First-principles data

Crystal  System  Functional  Remark  ²H C_Q [MHz]  Asymmetry parameter η of the electric field gradient tensor
a-In-Zn-O (cation ratio In:Zn = 2:1)  H atom (of a hydroxyl; nearest O at 0.983 and 1.95 Å; its O has In at 2.22 Å (which has 6 O), In at 2.25 Å (6 O), In at 2.37 Å (6 O)) at interstitial H (charge +1; as a hydroxyl; nearest metals In at 2.7 Å, In at 2.8 Å, Zn at 2.8 Å, In at 2.9 Å and In at 3.1 Å)  LAK on r2SCAN geometries  such values missed their lab check, which had only other elements; a learned potential made the glass  0.242  0.03
a-Ga-Zn-O (cation ratio Ga:Zn = 2:1)  H atom (neighbours Ga at 1.65 Å (which has 4 O), Zn at 1.68 Å (3 O); nearest O at 2.63 and 2.65 Å) at an O vacancy holding two H (charge +2; as one H on metal and a hydroxyl; the missing O was bonded to 2 Ga and 1 Zn; nearest metals Zn at 1.7 Å, Ga at 1.8 Å, Ga at 3.1 Å, Ga at 3.3 Å and Ga at 3.3 Å)  r2SCAN  such values missed their lab check, which had only other elements; a learned potential made the glass; includes a lasting rearrangement of the glass  0.082  0.28
amorphous In-Ga-Zn oxide (In:Ga:Zn = 1:2:1)  H atom (of a hydroxyl; nearest O at 1.005 and 1.61 Å; its O has Ga at 1.88 Å (which has 4 O), In at 2.11 Å (4 O)) at interstitial H (charge +1; as a hydroxyl; nearest metals Ga at 2.4 Å, Ga at 2.5 Å, In at 2.6 Å, Ga at 2.7 Å and In at 3.0 Å)  HSE06 on r2SCAN geometries  such values missed their lab check, which had only other elements; a learned potential made the glass  0.177  0.09
a-Ga-Zn-O (cation ratio Ga:Zn = 1:5)  H atom (neighbours Zn at 1.61 Å (which has 3 O), Zn at 1.71 Å (5 O); nearest O at 2.49 and 2.53 Å) at interstitial H (charge -1; as H on metal; nearest metals Zn at 1.6 Å, Zn at 1.7 Å, Zn at 2.7 Å, Zn at 2.9 Å and Zn at 3.0 Å)  r2SCAN  such values missed their lab check, which had only other elements; a learned potential made the glass; usually not the lowest form at this charge; includes a lasting rearrangement of the glass  0.082  0.19